{"formula": "Be2Zn3S2Te3", "sg": "No. 160", "xc": "DFT-PBEsol", "energy of formation [eV per atom]": -0.47}
{"formula": "Si2Se3", "sg": "No. 166", "xc": "vdW-DF-cx", "remark": "doubtful: it includes the strain energy of another functional's geometry", "energy of formation [eV per atom]": -0.24}
{"formula": "BaSnS2", "sg": "No. 6", "xc": "PET-MAD-S 1.6 (machine-learned potential)", "energy of formation [eV per atom]": -1.52}
{"formula": "Fr2K4I4BrCl", "sg": "No. 8", "xc": "DFT-PBEsol", "energy of formation [eV per atom]": -1.69}
{"formula": "Ge3S3SeTe2", "sg": "No. 157", "xc": "rVV10", "energy of formation [eV per atom]": -0.08}
{"formula": "CaAgSeI", "sg": "No. 166", "xc": "r2SCAN+rVV10", "energy of formation [eV per atom]": -1.41}
{"formula": "LuScCu2O2Te2", "sg": "P4mm", "xc": "MACE-MPA-0 (machine-learned potential)", "energy of formation [eV per atom]": -1.81}
{"formula": "potassium aurate", "sg": "No. 12", "xc": "DFT-PBEsol", "energy of formation [eV per atom]": -0.83}
{"formula": "BaBe2As2", "sg": "I4/mmm", "xc": "SCAN", "energy of formation [eV per atom]": -0.76}
{"formula": "NaLiCd3O4", "sg": "Cm", "xc": "hybrid DFT (HSE06)", "energy of formation [eV per atom]": -1.21}
{"formula": "Hf2Ta2CN3", "sg": "No. 99", "xc": "DFT (r2SCAN)", "energy of formation [eV per atom]": -1.37}
{"formula": "In2GaAl2P5", "sg": "No. 160", "xc": "r2SCAN+D3(BJ)-ATM", "energy of formation [eV per atom]": -0.51}
{"formula": "monoclinic Ba2BiTaO6", "xc": "DFT (LDA)", "remark": "doubtful: it includes the strain energy of another functional's geometry", "energy of formation [eV per atom]": -2.86}
{"formula": "Pb2ZnSnS4", "sg": "Pmm2", "xc": "DFT-PBEsol", "energy of formation [eV per atom]": -0.47}
{"formula": "HfSi2O6", "sg": "No. 8", "xc": "r2SCAN+rVV10", "remark": "doubtful: it includes the strain energy of another functional's geometry", "energy of formation [eV per atom]": -3.07}
{"formula": "MgCd3As8", "sg": "No. 21", "xc": "DFT (r2SCAN)", "energy of formation [eV per atom]": -0.22}